Simulation summary

[rev-vdW-DF2] MoOCl4 adsorbed on Mo(321) precovered with 10.8 O per nm², 1.11 nm² cell (remark: this method missed its lab check on clean surfaces; the layer rearranges into a higher form than its reference, and a lower one may exist; it may split as it lands): adsorbate binding energy (negative = attractive) = -3.37 eV, change in adsorption energy relative to the clean surface (positive = weaker binding) = 3.50 eV
[r2SCAN+rVV10] CH3F on clean TiN(100), non-dissociative adsorption, θ = 0.86 nm⁻² (remark: this method missed its lab check; the program warned about an electronic state): electronic adsorption energy ΔE_ads, exothermic negative = -0.50 eV
[r2SCAN+rVV10] Si(OEt)4 adsorbed on α-cristobalite SiO2(101) with 4.9 single silanols per nm², non-dissociative adsorption, θ = 0.61 nm⁻² (remark: this method missed its lab check): electronic adsorption energy ΔE_ads, exothermic negative = -1.34 eV
[rev-vdW-DF2//r2SCAN+rVV10] 1,2,4-triazole adsorbed on hydroxylated anatase TiO2(001), with 4.7 terminal OH per nm², non-dissociative adsorption, θ = 0.78 nm⁻² (remark: not checked against measurements; the real surface's reconstruction is left out): electronic adsorption energy ΔE_ads, exothermic negative = -0.94 eV
[rev-vdW-DF2] Si2H6 adsorbed on Si-terminated C54-TiSi2(111) precovered with 8.8 Si per nm², 1.36 nm² cell (remark: this method missed its lab check on clean surfaces): adsorbate binding energy (negative = attractive) = -0.37 eV
[rev-vdW-DF2] SiH2F2 adspecies on the Si termination of CoSi2(111) (remark: this method missed its lab check): adsorbate binding energy (negative = attractive) = -0.22 eV, formation energy E_f with respect to gaseous HF, SiH4 and H2 = -2.69 eV
[ωB97M-V//r2SCAN+rVV10] CoCp2 adsorbed on bare Si0.5Ge0.5(100), with buckled dimers (p(2×2)), non-dissociative adsorption, θ = 0.82 nm⁻² (remark: the same calculation in r2SCAN+rVV10 missed its lab check; partly dissociated, with a bond stretched by over 18%; one random arrangement of the alloy): electronic adsorption energy ΔE_ads, exothermic negative = -1.76 eV
[rev-vdW-DF2] Ru(0001) with adsorbed BF3 (remark: this method missed its lab check): adsorbate binding energy (negative = attractive) = -0.20 eV, formation energy E_f with respect to gaseous HF, BH3 and H2 = -4.35 eV
[ωB97M-V//r2SCAN+rVV10] Si2H6 adsorbed on bare α-Al2O3(0001), coverage 0.73 per nm², intact (remark: not checked against measurements; at best metastable, as a reacted form is lower in r2SCAN+rVV10): electronic adsorption energy ΔE_ads, exothermic negative = -0.81 eV
[rev-vdW-DF2] H2 on O-precovered Ir(111) (9.7 O/nm²), lateral cell area: 1.03 nm² (remark: this method missed its lab check on clean surfaces; the search may have missed a lower arrangement of the layer): adsorbate binding energy (negative = attractive) = -0.07 eV, change in adsorption energy relative to the clean surface (positive = weaker binding) = -0.03 eV
[HSE06-D3//r2SCAN+rVV10] HfF4/β-Si3N4(0001) adsorption system with site densities of 6.0 per nm² for NH2 and 6.0 per nm² for NH, non-dissociative adsorption, θ = 0.67 nm⁻² (remark: not checked against measurements): electronic adsorption energy ΔE_ads, exothermic negative = -1.59 eV
[optB88-vdW//rev-vdW-DF2] SiClF3 adsorbed on Ni/Si-terminated NiSi(111) (remark: the same calculation in rev-vdW-DF2 missed its lab check): adsorbate binding energy (negative = attractive) = -0.37 eV, ΔE_form (ref. HF(g), SiH4(g), HCl(g), H2(g)) = -5.19 eV